Computed values

## TiNbCSn in P-6m2, hexagonal, neutral V_Sn (next to 6 Sn and 6 Ti), periodic cell with 32 atoms
r²SCAN results
mean outward displacement of first-shell atoms from the defect site: -0.001 Å
largest host-atom relaxation distance: 0.047 Å

## CaScCuSe3 in P21/m, monoclinic, neutral V_Sc, periodic cell with 24 atoms
r²SCAN results
mean outward displacement of first-shell atoms from the defect site: 0.064 Å
largest host-atom relaxation distance: 0.216 Å

## HgGa2Se3Te in P1, triclinic, neutral V_Ga (site 2 of 2), periodic cell with 35 atoms
HSE06 results
mean outward displacement of first-shell atoms from the defect site: -0.498 Å
largest host-atom relaxation distance: 0.980 Å

## RbAlS2 in C2, monoclinic, neutral V_S (4-fold site), periodic cell with 32 atoms
PBEsol results
mean outward displacement of first-shell atoms from the defect site: -0.164 Å
largest host-atom relaxation distance: 0.438 Å

## Na2ZnO2 in P21/c, monoclinic, neutral V_Na (site 1 of 2), periodic cell with 40 atoms
r²SCAN results
mean outward displacement of first-shell atoms from the defect site: 0.149 Å
largest host-atom relaxation distance: 0.365 Å

## 3R-LiTiS2, neutral Li_Ti, periodic cell with 52 atoms
r²SCAN results
mean outward displacement of first-shell atoms from the defect site: 0.055 Å
largest host-atom relaxation distance: 0.086 Å

## MoRu2Si in P4/mmm, neutral Mo vacancy, 32-atom cell
r²SCAN results
mean outward displacement of first-shell atoms from the defect site: -0.005 Å
largest host-atom relaxation distance: 0.082 Å

## WMo3S8 in P-6m2, hexagonal, neutral V_Mo (site 2 of 2), periodic cell with 48 atoms
r2SCAN+D3(BJ) results
mean outward displacement of first-shell atoms from the defect site: 0.002 Å
largest host-atom relaxation distance: 0.044 Å

## TiSnS4 in P-3m1, neutral S vacancy (site 1 of 4), 36-atom cell
r2SCAN+D3(BJ) results
mean outward displacement of first-shell atoms from the defect site: 0.355 Å
largest host-atom relaxation distance: 0.375 Å

## SbBrCl3 in P1, triclinic, neutral V_Br (site 1 of 2), periodic cell with 30 atoms
r2SCAN+D3(BJ) results
mean outward displacement of first-shell atoms from the defect site: 0.266 Å
largest host-atom relaxation distance: 0.676 Å

## UAsSb in P4/nmm, tetragonal, neutral Sb_As, periodic cell with 24 atoms
PBEsol results
mean outward displacement of first-shell atoms from the defect site: 0.029 Å
largest host-atom relaxation distance: 0.118 Å

## BaCa2LaAg4 in R-3m, rhombohedral, neutral La_Ag (next to 6 Ag, 3 Ba, 4 Ca and 1 La), periodic cell with 32 atoms
r²SCAN results
mean outward displacement of first-shell atoms from the defect site: 0.006 Å
largest host-atom relaxation distance: 0.245 Å

## In3GaSe3S in R3m, rhombohedral, neutral V_Se (site 1 of 3), periodic cell with 32 atoms
r2SCAN+D3(BJ) results
mean outward displacement of first-shell atoms from the defect site: -0.253 Å
largest host-atom relaxation distance: 0.260 Å

## AgInGa2 in P4/mmm, tetragonal, neutral Ag_In, periodic cell with 32 atoms
r²SCAN results
mean outward displacement of first-shell atoms from the defect site: -0.074 Å
largest host-atom relaxation distance: 0.167 Å

## Ca2NI in P63/mmc, neutral Ca vacancy, 32-atom cell
r²SCAN results
mean outward displacement of first-shell atoms from the defect site: 0.211 Å
largest host-atom relaxation distance: 0.212 Å

## Co3Ga2Ge in Cmmm, orthorhombic, neutral V_Co (next to 6 Co, 4 Ga and 4 Ge), periodic cell with 24 atoms
PBEsol results
mean outward displacement of first-shell atoms from the defect site: -0.019 Å
largest host-atom relaxation distance: 0.074 Å

## Zr2TaGe2 in P4/mbm, tetragonal, neutral V_Ta, periodic cell with 40 atoms
r²SCAN results
mean outward displacement of first-shell atoms from the defect site: -0.004 Å
largest host-atom relaxation distance: 0.151 Å

## Mg10Zn3Ga3 in P-62m, hexagonal, neutral Zn_Ga, periodic cell with 32 atoms
r²SCAN results
mean outward displacement of first-shell atoms from the defect site: -0.017 Å
largest host-atom relaxation distance: 0.045 Å

## Ti4P3 in I-43d, neutral P-on-Ti antisite, 28-atom cell
r²SCAN results
mean outward displacement of first-shell atoms from the defect site: -0.014 Å
largest host-atom relaxation distance: 0.247 Å

## Pt4S2Se3Te3 in Pm, monoclinic, neutral V_Pt (site 2 of 4), periodic cell with 24 atoms
PBEsol results
mean outward displacement of first-shell atoms from the defect site: 0.082 Å
largest host-atom relaxation distance: 0.253 Å

## InGa2As3 in Pmm2, orthorhombic, neutral Ga_In, periodic cell with 24 atoms
r²SCAN results
mean outward displacement of first-shell atoms from the defect site: -0.131 Å
largest host-atom relaxation distance: 0.135 Å

## BaAg6P2 in P4/mmm, neutral Ag vacancy (14-fold site), 36-atom cell
r²SCAN results
mean outward displacement of first-shell atoms from the defect site: -0.028 Å
largest host-atom relaxation distance: 0.104 Å

## Sr3SbBr3 in Pm-3m, cubic, neutral V_Sb, periodic cell with 28 atoms
r²SCAN results
mean outward displacement of first-shell atoms from the defect site: -0.016 Å
largest host-atom relaxation distance: 0.049 Å

## Sr4Mg3Al in P4/mmm, tetragonal, neutral V_Mg (8-fold site), periodic cell with 32 atoms
r²SCAN results
mean outward displacement of first-shell atoms from the defect site: -0.024 Å
largest host-atom relaxation distance: 0.130 Å